{"compound": "HgCdNiF6", "space_group": "P-31c, no. 163", "method": "HSE06", "max abs(m) in Ni atomic spheres [Bohr magnetons]": 1.76}
{"compound": "Ce2Ti2O7", "space_group": "Fd-3m, no. 227", "method": "HSE06", "max abs(m) in Ce atomic spheres [Bohr magnetons]": 0.92}
{"compound": "C6H12ClCuNO5", "space_group": "Cc", "method": "HSE06", "max abs(m) in Cu atomic spheres [Bohr magnetons]": 0.73}
{"compound": "CsSrMnCl6", "space_group": "C2, no. 5", "method": "HSE06", "max abs(m) in Mn atomic spheres [Bohr magnetons]": 3.74}
{"compound": "Na2ZnU2(C2O4)6·4H2O", "space_group": "P-1, no. 2", "method": "HSE06", "max abs(m) in U atomic spheres [Bohr magnetons]": 1.75}
{"compound": "Ni5ZrO4(BO3)2", "space_group": "Pmc21, no. 26", "method": "HSE06", "max abs(m) in Ni atomic spheres [Bohr magnetons]": 1.69, "max abs(m) in O atomic spheres [Bohr magnetons]": 0.12}
{"compound": "Rb3CrF6", "space_group": "Fm-3m, no. 225", "method": "HSE06", "max abs(m) in Cr atomic spheres [Bohr magnetons]": 2.43}
{"compound": "RbSrMoF6", "space_group": "Imma", "method": "HSE06", "max abs(m) in Mo atomic spheres [Bohr magnetons]": 1.71}
{"compound": "Rb2KFeOF5", "space_group": "I4mm, no. 107", "method": "HSE06", "max abs(m) in Fe atomic spheres [Bohr magnetons]": 3.13}
{"compound": "C9H11Cu2N15", "space_group": "P-1", "method": "HSE06", "max abs(m) in Cu atomic spheres [Bohr magnetons]": 0.70}
{"compound": "Ca3CoRhO6", "space_group": "P-1, no. 2", "method": "HSE06", "max abs(m) in Co atomic spheres [Bohr magnetons]": 2.68, "max abs(m) in Rh atomic spheres [Bohr magnetons]": 0.54, "lab value": "Ca3CoRhO6 (R-3c): ordered moment = 3.7 μB (for Co, along c, ordered trigonal prismatic Co site, neutron diffraction)"}
{"compound": "Ni3(P2O7)2", "space_group": "P21/c", "method": "HSE06", "max abs(m) in Ni atomic spheres [Bohr magnetons]": 1.70}
{"compound": "CsMgZnF6", "space_group": "Imma", "method": "HSE06", "max abs(m) in Zn atomic spheres [Bohr magnetons]": 0.32, "max abs(m) in F atomic spheres [Bohr magnetons]": 0.17}
{"compound": "KNa4FeO4", "space_group": "Pbca, no. 61", "method": "HSE06", "max abs(m) in Fe atomic spheres [Bohr magnetons]": 3.73, "max abs(m) in O atomic spheres [Bohr magnetons]": 0.19}
{"compound": "MgCoCr4O8", "space_group": "F-43m, no. 216", "method": "HSE06", "max abs(m) in Co atomic spheres [Bohr magnetons]": 2.51, "max abs(m) in Cr atomic spheres [Bohr magnetons]": 2.47}
{"compound": "Nb3WS6", "space_group": "P6322, no. 182", "method": "HSE06", "max abs(m) in W atomic spheres [Bohr magnetons]": 0.54}